Calculated properties

crystal  system  functional  remark  shortest projectile–atom distance in the 1.3 fs snapshot [Å]  shortest projectile–atom distance in the 16.5 fs snapshot [Å]  shortest projectile–atom distance in the 30.6 fs snapshot [Å]  shortest projectile–atom distance in the 44.8 fs snapshot [Å]  shortest projectile–atom distance in the 59.1 fs snapshot [Å]  shortest projectile–atom distance in the 73.9 fs snapshot [Å]
bare Pt(111) slab  one impact of a neutral 14.3 eV Xe atom, incident at 45° from the normal, on a line that passes 0.88 Å from Pt at the top and 1.29 Å from Pt at the top, slab at 0 K, depths below the host's highest atom, negative above it  r2SCAN molecular dynamics  one trajectory, not a mean  4.42  3.87  3.41  3.01  2.73  2.20